First-principles data

Formula, Case, Functional, Remark, Result
a-SiO2 with 4.1 surface OH sites per nm², "etch step (*O)Si(OH)3 + HF(g) → *OH + SiF(OH)3(g) (HF breaking the last Si-O back bond; once the site has reacted with 2 H2O), at the silicon atom originally bound to oxygen at 1.61, 1.61, 1.63 and 1.65 Å, with the 1.63 Å bond being cleaved, 1.45 nm² slab model", HSE06-D3(BJ)//r2SCAN+rVV10 with a CCSD(T) cluster correction, "r2SCAN+rVV10 missed its lab check on barriers; one patch of a glass that a learned potential made; one site of one small amorphous model; the surface is metastable, as it has a lower form", ΔE‡ relative to the adsorbed reactants 1.67 eV; E(TS) − E(separated reactants) 1.06 eV; reverse activation barrier with respect to the adsorbed final state 1.77 eV
clean Si(001)-(2×1) surface, "reaction Ge (adatom) + Si (top layer) → Ge (top layer) + Si (adatom) (an adatom's exchange into the top layer), 2.36 nm² supercell", RPBE//r2SCAN+rVV10, not checked against measurements; a bare dimer is flat rather than buckled in some state; a structure isn't fully relaxed; its electronic state is in doubt; the path was followed in a higher electronic state, ΔE‡ 1.33 eV; activation energy for the back reaction 0.71 eV